1. B-doped wurtzite GaN with B on 8.33% of cation sites, (0001) film at 0% biaxial strain, one quasi-random Ga44B4N48 cell: r2SCAN+rVV10 (remark: not checked against measurements) static relative permittivity εr normal to c at constant strain 9.74, ε33^S (static) 10.92
2. wurtzite AlN with In on 25% of the cation sites, with the dopants filling whole columns along c, stress-free, Al36In12N48 cell: DFT (r2SCAN) static relative permittivity εr normal to c at constant strain 8.79, ε33^S (static) 10.20
3. Mg/Ti co-substituted wurtzite AlN with cation-site fractions of 8.33% Mg and 8.33% Ti, (0001) film at 0% biaxial strain, one quasi-random Al40Mg4Ti4N48 cell: DFT (r2SCAN) (remark: not checked against measurements) static relative permittivity εr normal to c at constant strain 8.58, ε33^S (static) 10.94
4. Lu-doped wurtzite Al0.75Sc0.25N with Lu on 8.33% of cation sites, stress-free, one quasi-random Al32Sc12Lu4N48 cell: DFT-LDA static relative permittivity εr normal to c at constant strain 9.80, ε33^S (static) 13.65
5. Sc-doped wurtzite AlN with Sc on 16.7% of cation sites, (0001) film at +1% biaxial strain, one quasi-random Al40Sc8N48 cell: DFT (PBEsol) (remark: not checked against measurements) static relative permittivity εr normal to c at constant strain 9.29, ε33^S (static) 12.22
6. Zn-substituted wurtzite Al0.75Sc0.25N, 6.25% on cation sites, with 2.08% of N sites vacant to compensate, stress-free, one quasi-random Al33Sc12Zn3N47 cell: r2SCAN+rVV10 static relative permittivity εr normal to c at constant strain 9.19, ε33^S (static) 11.70
7. B4 Zn0.67Mg0.33O with 8.33% Se occupancy of the anion site, stress-free, one quasi-random Zn32Mg16O44Se4 cell: hybrid DFT (HSE06) (remark: not checked against measurements) static relative permittivity εr normal to c at constant strain 7.71, ε33^S (static) 8.97
8. wurtzite polymorph of ZnO, stress-free: hybrid DFT (HSE06) static relative permittivity εr normal to c at constant strain 8.11, ε33^S (static) 9.04
9. Hf-doped wurtzite Al0.75Sc0.25N with Hf on 6.25% of cation sites and charge-compensating vacancies on 2.08% of cation sites, (0001) film at 0% biaxial strain, one quasi-random Al32Sc12Hf3N48 cell: r2SCAN+rVV10 (remark: not checked against measurements) static relative permittivity εr normal to c at constant strain 9.45, ε33^S (static) 14.90
10. Zn/Zr co-substituted wurtzite Al0.75Sc0.25N with cation-site fractions of 2.08% Zn and 2.08% Zr, stress-free, one quasi-random Al34Sc12ZrZnN48 cell: DFT (PBEsol) static relative permittivity εr normal to c at constant strain 9.87, ε33^S (static) 13.21
11. Mg/Hf co-substituted wurtzite GaN with cation-site fractions of 12.5% Mg and 12.5% Hf, stress-free, one quasi-random Ga36Mg6Hf6N48 cell: hybrid DFT (HSE06) (remark: not checked against measurements) static relative permittivity εr normal to c at constant strain 9.76, ε33^S (static) 12.07
12. wurtzite AlN with B on 16.7% of the cation sites and Y on 16.7% of the cation sites, stress-free, one quasi-random Al32B8Y8N48 cell: DFT-LDA static relative permittivity εr normal to c at constant strain 11.36, ε33^S (static) 13.79
13. Gd-doped wurtzite Ga0.75Sc0.25N with Gd on 16.7% of cation sites, stress-free, one quasi-random Ga28Sc12Gd8N48 cell: DFT-LDA (remark: not checked against measurements) static relative permittivity εr normal to c at constant strain 12.01, ε33^S (static) 15.99
14. wurtzite AlN with Lu on 8.33% of the cation sites, (0001) film at +1% biaxial strain, one quasi-random Al44Lu4N48 cell: DFT (PBEsol) (remark: not checked against measurements) static relative permittivity εr normal to c at constant strain 8.86, ε33^S (static) 10.94
15. wurtzite AlN with Gd on 16.7% of the cation sites, (0001) film at -1% biaxial strain, one quasi-random Al40Gd8N48 cell: r2SCAN+rVV10 (remark: not checked against measurements) static relative permittivity εr normal to c at constant strain 9.30, ε33^S (static) 11.17
16. wurtzite AlN with Nd on 25% of the cation sites, stress-free, one quasi-random Al36Nd12N48 cell: DFT (r2SCAN) static relative permittivity εr normal to c at constant strain 11.50, ε33^S (static) 13.67
17. wurtzite AlN with Mg on 16.7% of the cation sites and Ta on 8.33% of the cation sites, (0001) film at +1% biaxial strain, one quasi-random Al36Mg8Ta4N48 cell: DFT (r2SCAN) (remark: not checked against measurements) static relative permittivity εr normal to c at constant strain 8.68, ε33^S (static) 10.68
18. Zn/Zr co-substituted wurtzite AlN with cation-site fractions of 8.33% Zn and 8.33% Zr, (0001) film at +1% biaxial strain, one quasi-random Al40Zn4Zr4N48 cell: DFT-LDA (remark: not checked against measurements) static relative permittivity εr normal to c at constant strain 9.33, ε33^S (static) 12.60
19. boron-doped wurtzite AlN (25% of cation sites) with dopants only in alternate basal planes, stress-free, Al36B12N48 cell: DFT-LDA static relative permittivity εr normal to c at constant strain 9.40, ε33^S (static) 9.94
20. Dy-doped wurtzite GaN with Dy on 8.33% of cation sites, stress-free, one quasi-random Ga44Dy4N48 cell: r2SCAN+rVV10 (remark: not checked against measurements) static relative permittivity εr normal to c at constant strain 10.08, ε33^S (static) 11.48
21. Si-doped wurtzite AlN with Si on 6.25% of cation sites and charge-compensating vacancies on 2.08% of cation sites, (0001) film at -2% biaxial strain, one quasi-random Al44Si3N48 cell: r2SCAN+rVV10 (remark: not checked against measurements) static relative permittivity εr normal to c at constant strain 7.65, ε33^S (static) 8.97
22. Be-doped wurtzite ZnO with Be on 16.7% of cation sites, stress-free, one quasi-random Zn40Be8O48 cell: hybrid DFT (HSE06) (remark: not checked against measurements) static relative permittivity εr normal to c at constant strain 8.35, ε33^S (static) 9.34
23. Mg/Ti co-substituted wurtzite AlN with cation-site fractions of 16.7% Mg and 16.7% Ti, (0001) film at -1% biaxial strain, one quasi-random Al32Mg8Ti8N48 cell: DFT-LDA (remark: not checked against measurements) static relative permittivity εr normal to c at constant strain 9.63, ε33^S (static) 11.87
24. Ca/Ti co-substituted wurtzite AlN with cation-site fractions of 16.7% Ca and 16.7% Ti, (0001) film at +2% biaxial strain, one quasi-random Al32Ca8Ti8N48 cell: DFT (PBEsol) (remark: not checked against measurements) static relative permittivity εr normal to c at constant strain 11.25, ε33^S (static) 14.12